Compound, Space group, Method, Remark, Result
Ca7 Mg1, Fm-3m, r2SCAN meta-GGA, -, CIE 1976 lightness 90; a* -2; CIELAB b* 7; chroma in the CIE L*a*b* colour space 8
Zr3SiN, Cmcm, r2SCAN meta-GGA, "metallic, and in good metals electrons carry most of the heat", B/G 1.64; longitudinal acoustic velocity 6.98 km s⁻¹; transverse speed of sound 4.05 km s⁻¹; average sound speed v_avg 4.49 km s⁻¹; Debye temperature 524 K; minimum lattice thermal conductivity 1.3 W/(m·K)
MgZn2Ti3O8, C2/m, r2SCAN+U, -, zz component of the Mg electric-field-gradient tensor in its principal axis system -0.46 ×10²¹ V/m²; Mg quadrupolar asymmetry parameter η_Q 0.56; absolute value of eQV_zz/h at the magnesium nucleus 2.20 MHz; maximum magnesium nuclear quadrupole resonance (NQR) frequency 0.627 MHz; zz component of the Zn electric-field-gradient tensor in its principal axis system -1.20 ×10²¹ V/m²; Zn quadrupolar asymmetry parameter η_Q 0.73
Ba3Sr3AgZn2, P-62m, r2SCAN meta-GGA, -, Sr–Zn nearest-neighbor distance 3.28 angstrom; Ba–Ag nearest-neighbor distance 3.52 angstrom
K2UMoO6, I4/mmm, r2SCAN+U shifted to the HSE06 gap, -, n_∞ 2.48; high-frequency relative permittivity 6.15; refractive index at 589 nm 1.86; optical absorption edge at 1 μm⁻¹ (direct transitions only) 1.62 eV; computed onset–gap separation (E_onset − E_gap) 0.38 eV; optical absorption edge at 10 μm⁻¹ (direct transitions only) 1.79 eV
Ca1 Cu1 S1 Se2 Tm1, Cmcm, r2SCAN meta-GGA, -, Cu–S nearest-neighbor distance 2.36 angstrom; Cu–Se nearest-neighbor distance 2.44 angstrom; Tm–S nearest-neighbor distance 2.74 angstrom; Ca–S nearest-neighbor distance 2.88 angstrom
Ga3 Ge1 Pt4, Pm, r2SCAN meta-GGA, -, E_f -0.7 eV/atom
Pt1 Rh3 Sc4, R-3m, r2SCAN meta-GGA, -, ρλ along the worst axis 11.1 ×10⁻¹⁶ Ω m²
Ga5 P3 S1 Se2, Pmm2, r2SCAN meta-GGA, -, C44 38.9 GPa; C55 50.6 GPa; C66 18.6 GPa
I1 S2 Sb1 Sr1, P21/m, r2SCAN+rVV10, -, absolute value of eQV_zz/h at the antimony nucleus 366 MHz; maximum antimony nuclear quadrupole resonance (NQR) frequency 99.3 MHz; zz component of the I electric-field-gradient tensor in its principal axis system -4.25 ×10²¹ V/m²; I quadrupolar asymmetry parameter η_Q 0.78; absolute value of eQV_zz/h at the iodine nucleus 70.7 MHz; maximum iodine nuclear quadrupole resonance (NQR) frequency 19.4 MHz
Co2(SeO3)F2, Pnma, r2SCAN+U, -, B/G 1.91; longitudinal acoustic velocity 5.35 km s⁻¹; transverse speed of sound 2.97 km s⁻¹; average sound speed v_avg 3.31 km s⁻¹; Debye temperature 428 K; minimum lattice thermal conductivity 1.2 W/(m·K)
Ca1 Cu1 Si1, P-6m2, r2SCAN meta-GGA, -, unscreened Drude ħω_p 5.33 eV; lowest bare plasma energy over all polarisations 3.83 eV; first (lowest) plasmon energy 3.26 eV; interband absorption edge 0.61 eV; energy width of the transparent range above the plasmon 0.00 eV; −Re(ε)/Im(ε) at a wavelength of 633 nm 0.49
Ni1 Pt1 Ta4, P4/mcc, r2SCAN meta-GGA, -, intraband plasma frequency 3.24 eV; root-mean-square Fermi velocity 3.07 ×10⁵ m/s; product of electrical resistivity ρ and carrier mean free path λ 15.3 ×10⁻¹⁶ Ω m²; minimum plasma frequency 2.76 eV; largest intraband plasma frequency 4.03 eV; ρ × λ (best axis) 10.2 ×10⁻¹⁶ Ω m²
I1 Mg1 Na1 Te1, P3m1, r2SCAN+rVV10, -, Mg–I nearest-neighbor distance 2.74 angstrom; Mg–Te nearest-neighbor distance 2.80 angstrom; Na–I nearest-neighbor distance 3.12 angstrom
CmPSe4, P-1, r2SCAN+rVV10, -, mean Bader volume per curium atom 20.6 Å3; ⟨V_Bader⟩(P) 14.6 Å3; ⟨V_Bader⟩(Se) 32.5 Å3
Ca1 In1 Mg1, Pnma, r2SCAN meta-GGA, -, zz component of the Ca electric-field-gradient tensor in its principal axis system 0.90 ×10²¹ V/m²; Ca quadrupolar asymmetry parameter η_Q 0.56; absolute value of eQV_zz/h at the calcium nucleus 0.884 MHz; maximum calcium nuclear quadrupole resonance (NQR) frequency 0.183 MHz; zz component of the Mg electric-field-gradient tensor in its principal axis system 0.65 ×10²¹ V/m²; Mg quadrupolar asymmetry parameter η_Q 0.50